tetragonal dimolybdenum nitride / DFT-HSE06 / DOS within ~0.2 eV of EF 0.527 states/eV per atom
Zr₂ReTe₆ in #12 / DFT-HSE06 / DOS within ~0.2 eV of EF 0.274 states/eV per atom
Pd₂Cd in #194 / r²SCAN-L / DOS within ~0.2 eV of EF 0.318 states/eV per atom
Sr₂Ni₆Sn in #12, +0.5% [100] uniaxial strain / MGGAC / DOS within ~0.2 eV of EF 0.808 states/eV per atom
ordered In₀.₅Ga₀.₅As in #65, lattice parameters set to InGaSb₂ values / DFT-PBEsol (remark: doubtful: a control may not isolate what it is meant to, or may not be quite as described) / DOS within ~0.2 eV of EF 0.570 states/eV per atom
MnIr₂Ge in #225, lattice parameters set to ZnIr₂Ge values / DFT-HSE06 / DOS within ~0.2 eV of EF 0.231 states/eV per atom / spin polarization near EF 96.01 % / largest local magnetic moment (spin contribution) 4.060 μB
RuNiCu in Imm2, at 7.5 GPa / WC / DOS within ~0.2 eV of EF 1.457 states/eV per atom / average vF 2.109 10⁵ m/s
Sr2RuCuZn6 in C2/m, +3% biaxial strain in the (001) plane / BEEF-vdW / DOS within ~0.2 eV of EF 0.440 states/eV per atom / E_strained − E_unstrained 5.462 meV atom⁻¹ / direction-averaged in-plane stress σip (positive for tension) 1.238 GPa
CaCoCuSi₂ in #119 / DFT (LDA) / DOS within ~0.2 eV of EF 0.656 states/eV per atom
LuPt₂Al₂ in #129, -2% [110] uniaxial strain / DFT-PBEsol / DOS within ~0.2 eV of EF 0.455 states/eV per atom / E_strained − E_unstrained 3.609 meV atom⁻¹ / stress along the uniaxial loading direction (positive for tension) -3.457 GPa
Pt₃Ag₅ in #65, [100]–[010] shear strain: +4.5% / r²SCAN+SOC / DOS within ~0.2 eV of EF 0.467 states/eV per atom
W₂Pt₄Ni₃ in #12, -2.4% [100] uniaxial strain / optB86b-vdW / DOS within ~0.2 eV of EF 0.472 states/eV per atom